HSE06 gives monoclinic FrCsH₂O₂ (Cm) a density of 5.353 g/cm³, a mean distance to the nearest neighbour of 1.664 Å, a mean distance from Fr to its 11 nearest neighbours of 3.251 Å and a mean distance from Cs to its 11 nearest neighbours of 3.247 Å.

r2SCAN gives monoclinic ordered Ti₅Al₀.₅Ga₀.₅ (C2/m) a density of 4.764 g/cm³, a mean distance to the nearest neighbour of 2.853 Å, a lattice constant a of 8.108 Å, a lattice constant b of 8.068 Å, a lattice constant c of 6.458 Å and a β of the conventional cell of 108.3 °.

r2SCAN gives Ba5TaNb3O15 (P3m1) a density of 6.660 g/cm³, a mean distance to the nearest neighbour of 2.096 Å, a lattice constant a of 5.811 Å, a lattice constant c of 11.82 Å, a mean distance from Ta to its 3 nearest neighbours of 1.950 Å and a mean distance from Nb to its 3 nearest neighbours of 1.875 Å.

r2SCAN gives Pt8ZnIn5Ga2 (Amm2) a density of 14.55 g/cm³, a mean distance to the nearest neighbour of 2.706 Å, a lattice constant a of 6.790 Å, a lattice constant b of 6.809 Å, a lattice constant c of 11.55 Å and a mean distance from Zn to its 12 nearest neighbours of 2.854 Å.

PBEsol predicts that orthorhombic MnW₃Fe₂B₄ (Amm2) has a density of 12.80 g/cm³, a mean distance to the nearest neighbour of 2.077 Å, a lattice constant a of 3.140 Å, a lattice constant b of 7.974 Å, a lattice constant c of 7.891 Å and a mean distance from Mn to its 6 nearest neighbours of 2.228 Å.

r2SCAN+D3(BJ) gives triclinic ordered MoSe₁.₅S₀.₅ (P1̄) a density of 6.131 g/cm³, a mean distance to the nearest neighbour of 2.498 Å, a lattice constant a of 6.517 Å, a lattice constant b of 6.681 Å, a lattice constant c of 7.334 Å and a mean distance from S to its 3 nearest neighbours of 2.492 Å.

r2SCAN predicts that cubic Cr₁₂Pd₃Rh (Fm3̄) has a density of 8.832 g/cm³, a mean distance to the nearest neighbour of 2.261 Å, a lattice constant a of 9.231 Å, a mean distance from Rh to its 12 nearest neighbours of 2.536 Å and a mean distance from Pd to its 12 nearest neighbours of 2.596 Å.

HSE06 predicts that orthorhombic KRbTiBrCl₅ (Imm2) has a density of 2.721 g/cm³, a mean distance to the nearest neighbour of 2.630 Å, a lattice constant a of 7.134 Å, a lattice constant b of 7.178 Å, a lattice constant c of 10.24 Å and a mean distance from Rb to its 12 nearest neighbours of 3.597 Å.

PBEsol predicts that Cu10Al3ZnGa2 (Amm2) has a density of 7.707 g/cm³, a mean distance to the nearest neighbour of 2.504 Å, a lattice constant a of 5.887 Å, a lattice constant b of 5.801 Å, a lattice constant c of 11.62 Å and a mean distance from Zn to its 12 nearest neighbours of 2.651 Å.

r2SCAN predicts that rhombohedral Cs₃KTa₃BiO₁₂ (R3̄m) has a density of 8.145 g/cm³, a mean distance to the nearest neighbour of 2.202 Å, a lattice constant a of 11.67 Å, a lattice constant c of 7.169 Å, a mean distance from K to its 12 nearest neighbours of 2.883 Å and a mean distance from Cs to its 12 nearest neighbours of 2.933 Å.

HSE06 predicts that Rb2InBiBr5Cl (P1) has a density of 3.817 g/cm³, a mean distance to the nearest neighbour of 2.978 Å, a lattice constant a of 8.330 Å, a lattice constant b of 8.349 Å, a lattice constant c of 8.205 Å and a mean distance from Cl to its nearest neighbour of 2.720 Å.

r2SCAN gives rhombohedral Ba₆RuOsN₆O (R3) a density of 6.199 g/cm³, a mean distance to the nearest neighbour of 2.232 Å, a lattice constant a of 8.084 Å, a lattice constant c of 17.26 Å, a mean distance from Os to its 3 nearest neighbours of 1.806 Å and a mean distance from Ru to its 3 nearest neighbours of 1.826 Å.